Calculated properties

When CuAl3PN5(601) surface (space group C2221) is calculated with r²SCAN+rVV10 (remark: may be polar), the surface energy is 2.74 J m-2.